crystal; space group; system; theory; remark; result
Ag (001); Fm3̄m; thickness t = 6.2 Å; SCC-DFTB (tight binding); -; DOS within ~0.2 eV of EF 0.428 states/eV per atom
hcp Sc (0001); P6₃/mmc; thickness t = 15.3 Å; PBE; -; DOS within ~0.2 eV of EF 2.376 states/eV per atom
platinum nickel silicide (PtNiSi₂); Pmn2₁; (100)-oriented surface, thickness t = 3.5 Å; PBEsol; doubtful; DOS within ~0.2 eV of EF 0.747 states/eV per atom
intermetallic Sc₂Al (101̄0); P6₃/mmc; thickness t = 8.4 Å; PBEsol; -; DOS within ~0.2 eV of EF 1.001 states/eV per atom
CoAl2; P2/m; (001) surface, 6.3 Å film; PBE; -; DOS within ~0.2 eV of EF 0.608 states/eV per atom
fct CoPt (110); -; thickness t = 3.8 Å; r2SCAN; -; "DOS within ~0.2 eV of EF 0.922 states/eV per atom; degree of spin polarisation around EF -68.18 %; largest atomic spin magnetic moment 2.269 μ_B"
In (001); Cmce; thickness t = 12.6 Å; PBE; doubtful; DOS within ~0.2 eV of EF 0.367 states/eV per atom
Nb₂CTe (100); Imm2; thickness t = 9.6 Å; PBEsol; -; DOS within ~0.2 eV of EF 0.538 states/eV per atom
fluorite-type AuAl₂ (111); -; thickness t = 13.9 Å; PBEsol; -; DOS within ~0.2 eV of EF 0.433 states/eV per atom
MoPt2-type VNi₂ (001); -; thickness t = 7.5 Å; r2SCAN; -; DOS within ~0.2 eV of EF 1.359 states/eV per atom
MnP-type PtGe; -; -; PBE; -; DOS within ~0.2 eV of EF 0.268 states/eV per atom
TiNbC2; R-3m; (10-10) surface, 3.6 Å film; r2SCAN; -; DOS within ~0.2 eV of EF 0.350 states/eV per atom
B1 ZrN; -; -; PBE; -; "DOS within ~0.2 eV of EF 0.325 states/eV per atom; Fermi velocity averaged over the Fermi surface 10.37 10⁵ m/s"
CoAuSe4; P21/c; (010) surface, 6.0 Å film; RPBE; doubtful; DOS within ~0.2 eV of EF 0.545 states/eV per atom
molybdenum rhenium sulfide (Mo₄ReS₁₀); Cm; nanosheet, 1 layer thick; PBE+D3(BJ); -; DOS within ~0.2 eV of EF 0.366 states/eV per atom
Si2CGe; P3m1; -; r2SCAN; -; DOS within ~0.2 eV of EF 0.175 states/eV per atom
MoReS₂Se₂; Cm; nanosheet, 1 layer thick; LDA; -; DOS within ~0.2 eV of EF 0.466 states/eV per atom
ordered Hf₀.₅Zr₀.₅Si; -; film, in (100) orientation,, ca. 11 Å thick, in the ordered crystal's own setting, outermost Zr sites occupied by Sc; PBEsol; -; DOS within ~0.2 eV of EF 0.451 states/eV per atom
intermetallic MnFe; -; film, in (101) orientation,, around 8 Å thick, {111} surface in the parent cubic setting, substitutional Pd on the outermost Mn sites; PBE; doubtful: the cells may be in different spin or electronic states, so their differences needn't come from the stated change; DOS within ~0.2 eV of EF 1.126 states/eV per atom
copper telluride (CuTe); Fm3̄m; (110)-oriented surface, thickness t = 7.6 Å; LDA; -; DOS within ~0.2 eV of EF 0.624 states/eV per atom
L12 LaSn₃ (111); -; thickness t = 11.1 Å; PBEsol; doubtful; DOS within ~0.2 eV of EF 0.473 states/eV per atom
PtFe3; -; (111) film, about 8 Å thick, with Pd for the outermost Pt; r2SCAN; -; "DOS within ~0.2 eV of EF 1.079 states/eV per atom; largest atomic spin magnetic moment 3.132 μ_B"
WMoGe2Si2; C2/m; (100) surface, 4.0 Å film; PBEsol; -; DOS within ~0.2 eV of EF 1.024 states/eV per atom
L12 Pt₃Zn (111); -; thickness t = 8.9 Å; r2SCAN+rVV10; -; DOS within ~0.2 eV of EF 0.897 states/eV per atom